Calculated properties

DFT (r2SCAN) gives a neutral Pt vacancy (next to 8 Fe and 4 Ni) in Fe4Pt3Ni5 in P4/mmm (48-atom cell) an average outward breathing displacement of the defect's nearest neighbours of -0.046 angstrom and a maximum host-atom displacement of 0.084 angstrom.